intermediate species in the vapor-phase ligand exchange of YCl3 with SiH2Cl2 producing YHCl2 and SiHCl3, singlet state, old and new bonds both present
functional: PW6B95-D3(BJ)//ωB97X-D3(BJ)
remark: not checked against measurements
enthalpy at 298 K relative to the separated reactants: 30.7 kJ/mol

the product complex of the gas-phase ligand exchange WBr5 + AlH(CH3)2 → WHBr4 + Al(CH3)2Br, doublet
functional: PBE0-D3(BJ)//ωB97X-D3(BJ)
remark: not checked against measurements; strong spin-orbit coupling is left out
enthalpy at 298 K relative to the separated reactants: -181.3 kJ/mol

reactant complex for gas-phase oxidative addition of CH3CH2I to IrCl3 to give Ir(C2H5)Cl3I, triplet state
functional: PBE0-D3(BJ)//ωB97X-D3(BJ)
remark: not checked against measurements; strong spin-orbit coupling is left out
enthalpy at 298 K relative to the separated reactants: -112.7 kJ/mol

initial complex formed between WO2Cl2 and H2O2 in the gas phase before protolytic cleavage to WO2(OOH)Cl and HCl, 2S+1 = 1
functional: PW6B95-D3(BJ)//ωB97X-D3(BJ)
remark: not checked against measurements
enthalpy at 298 K relative to the separated reactants: -41.1 kJ/mol

reactant complex of the gas-phase oxidative addition Ir(Me-amd)(CO) + CH3CH2I → Ir(Me-amd)(C2H5)I(CO), singlet; Me-amd: N,N'-dimethylacetamidinate
functional: r²SCAN-D4//ωB97X-D3(BJ)
remark: not checked against measurements
enthalpy at 298 K relative to the separated reactants: -140.4 kJ/mol

reactant complex of the gas-phase oxidative addition Rh(hfac)(CO) + HCl → RhH(hfac)Cl(CO), singlet; hfac: hexafluoroacetylacetonate
functional: PBE0-D3(BJ)//ωB97X-D3(BJ)
remark: not checked against measurements
enthalpy at 298 K relative to the separated reactants: -87.3 kJ/mol

the reactant complex of the gas-phase protolysis NbF2I3 + HI → NbFI4 + HF, singlet
functional: PW6B95-D3(BJ)//ωB97X-D3(BJ)
remark: not checked against measurements
enthalpy at 298 K relative to the separated reactants: -13.3 kJ/mol

initial complex formed between Sn(NH2)2Cl2 and NH3 in the gas phase before protolytic cleavage to Sn(NH2)3Cl and HCl, 2S+1 = 1
functional: r²SCAN-D4//ωB97X-D3(BJ)
remark: not checked against measurements
enthalpy at 298 K relative to the separated reactants: -52.6 kJ/mol